DD-PBE0 gives the F_O defect in a-In-Ga-Zn-O with a cation ratio of In:Ga:Zn = 1:3:2 (at an O site originally bonded to Ga at 1.82 Å, Ga at 1.88 Å, Zn at 1.94 Å) (remark: a learned potential made the glass; not checked against measurements; one site in one model) a Fermi level, counted upwards from the conduction band minimum, at which the ion takes two electrons and parts into a neutral O vacancy and a distant ion (charge +1) of -0.33 eV.

r²SCAN molecular dynamics gives the recoil ejection of TiCl3 from the surface of surface obtained by adding 16.8 Cl atoms per nm² to the bare (100) face of TiN (kick along the outward normal to the group TiCl3 as a whole, which has 3 Ti-Cl bonds to the surface and whose Ti lies 1.69 Å below the highest atom, 0.71 nm² cell at 0 K) (remark: not checked against measurements; may be off, as the trajectory didn't conserve energy well) an estimated outward translational kinetic energy of emitted TiCl3 far from the surface, given a recoil of 2.662 eV of 0.24 eV.

PBE0-D3(BJ)//ωB97X-D3(BJ) predicts that an intermediate of the gas-phase oxidative addition NbHCp2 + SiH4 → NbH2(SiH3)Cp2 (triplet, with both the old and the new bonds) (remark: not checked against measurements) has a 298 K enthalpy referenced to the isolated reactants of 55.1 kJ/mol.

r²SCAN-D4/SMD//B3LYP-D4 predicts that cleavage of the Si–N bond of the SiF2-NH unit of cyclic SiF2NH(SiH2NH)3, a cluster model of Si3N4, by F⁻ in aqueous solution (3 further explicit waters, etchant at 1 mol/L, an alternative to the lowest path found, associative path) (remark: this method missed its lab check; ωB97M-V's Si-N barriers are far below those from measured etch rates) has a Gibbs free energy barrier at 25 °C (largest rise from the reactants or any preceding minimum) of 63.7 kJ/mol.

CCSD(T)//ωB97X-D3(BJ) predicts that the gas-phase dissociative ionization e⁻ + GeMe3(NSi2H6) → GeMe2(NSi2H6) + CH3⁺ + 2 e⁻ (remark: not checked against measurements) has a thermochemical threshold at 0 K of 13.26 eV.

TASK on r²SCAN geometries predicts that 4H-SiC (P63mc) with Tl on 1.56% of the C sites (7.6×10²⁰ cm⁻³) (periodic array of neutral dopants, site beside 4 Si (hexagonal), at the undoped r2SCAN lattice, site symmetry 3m, no spin-orbit coupling) (remark: not checked against measurements; another form is close in energy, and other methods may prefer it) has an rms hole–impurity matrix element times supercell volume at momentum transfer 0.59 Å⁻¹, 0.14 eV from the band edge of 110 eV Å³.

r²SCAN-D4//ωB97X-D3(BJ) predicts that the gas-phase dissociative electron attachment e⁻ + Cu(nacnac)(SMe2) → Cu(SMe2)⁻ (as loosely held pieces) + nacnac (nacnac: N,N'-dimethyl-2,4-pentanediiminato) (remark: not checked against measurements; a ground state's spin is unsure) has a thermochemical threshold at 0 K of 3.33 eV.

r2SCAN meta-GGA gives an ordered alloy with Pb on 1 of 16 Cu sites in Cu in Fm-3m (neutral Cu15Pb cell of symmetry Im-3m, in tension along [110], other stresses relaxed) a d(Cu–Cu) (most elongated Cu–Cu bond, tensile strain ε = 7.5%) of 2.748 Å and a d(Cu–Cu) (most elongated Cu–Cu bond, tensile strain ε = 10%) of 2.844 Å.

RPBE predicts that an O vacancy near the interface of amorphous HfO2 on monolayer WSe2 (6.3 Å into the amorphous HfO2 from interface 1, total charge 0, reaction: among the atoms of the O vacancy + H2, a step that breaks Hf-O, Hf-O, Hf-O and Hf-H and forms Hf-H and Hf-O) (remark: one path at one site in one model; the start was held apart, and is no minimum; the H2 is bound to the site; the start differs between HSE06 and r2SCAN; not checked against measurements) has a formation energy of the initial state from the neutral site and gas-phase H2 of 0.71 eV.

HSE06+rVV10 on r²SCAN+rVV10 geometries gives single Sr atom on freestanding 1H-MoS2 monolayer with two adjacent S column vacancies (four S atoms missing) (remark: the same calculation in r2SCAN+rVV10 missed its lab check) an ETS − E_free atom for penetration through the sheet of -0.37 eV and an energy relative to an adatom on the pristine sheet at the transition state for passing through of 1.20 eV.

r²SCAN+rVV10 predicts that the etch step (*Ge)(*Si)Si(OH)2 + H2O(g) + H2O(g) → (*Ge)Si(OH)3 + *SiH + H2O(g) (H2O breaking the Si-Si back bond, with a second H2O as the proton's relay; once the site has reacted with 1 H2O) on (100)-oriented Si0.5Ge0.5 with a 2×1 surface whose dimer atoms each carry one H (at the Si that starts bonded to O at 1.64, O at 1.65, Si at 2.36 and Ge at 2.41 Å, whose 2.36 Å bond breaks, 1.22 nm² cell) (remark: its k-points omit Γ, so the gap may be too wide; one random arrangement of the alloy) has a slab HOMO energy vs. vacuum before the reaction step of -4.96 eV and a pre-reaction lowest unoccupied energy level of the slab with respect to vacuum of -3.26 eV.

r2SCAN meta-GGA gives a Ga atom (bonded to 4 O; to 5 O without the defect; 3.99 Å from the defect) at an O vacancy (charge +2; the missing O was bonded to 3 Ga; nearest metals Ga at 2.0 Å, Ga at 2.2 Å, Ga at 2.2 Å, Ga at 3.1 Å and Ga at 3.6 Å) in amorphous gallium-zinc oxide (5:1 Ga:Zn) (remark: such values missed their lab check; a learned potential made the glass) a ⁷¹Ga quadrupole coupling C_Q (eQV_zz/h) of -26.5 MHz and a quadrupolar asymmetry parameter ηQ of 0.58.

one-shot HSE06 on r²SCAN+rVV10 orbitals and geometries gives a free-standing (100) film of 8 cation layers cut from polar orthorhombic (Pmn21) HfO2 (indexed on a 3.4 × 5.1 × 3.8 Å cell, with 2 H2O taken up on each face per 39 Å² cell) (remark: not checked against measurements) a relative energy ΔE taking the bulk m-phase (P21/c) and isolated H2O at 0 K as zero of 217.2 meV per cation and a parent-crystal ΔE vs. bulk monoclinic (P21/c) of 136.2 meV per cation.

r2SCAN meta-GGA predicts that an O atom (bonded to 1 Ga and 2 Zn; 3.95 Å from the defect) at an O vacancy holding two H (charge +2; as one H on metal and a hydroxyl; the missing O was bonded to 2 Ga and 1 Zn; nearest metals Ga at 1.8 Å, Ga at 1.9 Å, Zn at 2.6 Å, Zn at 3.2 Å and Ga at 3.4 Å) in amorphous multicomponent oxide with In, Ga and Zn cations in a mole ratio of 1:3:6 (remark: not checked against measurements; a learned potential made the glass; without the cell's charged background, about 0.2 eV higher per unit of positive charge; with the core hole its sign may differ) has an O 1s binding energy shift without final-state effects, relative to the O average in the defect-free film of -0.06 eV and a defect-induced initial-state shift in the O 1s binding energy of the same atom of 0.18 eV.

RPBE gives Ag diffusion along the Σ7(321)[-111] STGB in fcc Rh (remark: the same calculation in r2SCAN missed its lab check) a migration energy of the Ag–vacancy pair on Rh sites along [-111] of 1.18 eV and a migration energy of the Ag–vacancy pair on Rh sites along [1-45] of 1.44 eV.

DD-RSH-CAM predicts that a barium substitutional on zinc in ordered ZnSe0.25S0.75 in P-43m (an ordered alloy) has a charge-state transition level (0/+1) referenced to the VBM of 0.36 eV and a donor ionization energy (0/+1) of 3.35 eV.